double perovskite LiBa2ReO6; r2SCAN; energy given off on taking up CO2: 1.40 eV per molecule; mass that the first step takes up as CO2: 15.6 %
rhombohedral Sr3ZnPtO6 (R-3c, #167); r2SCAN; energy given off on taking up CO2: 2.02 eV per molecule; mass that the first step takes up as CO2: 16.6 %
orthorhombic BaPuO3 (Pnma, #62); r2SCAN; energy given off on taking up CO2: 2.41 eV per molecule; mass that the first step takes up as CO2: 10.2 %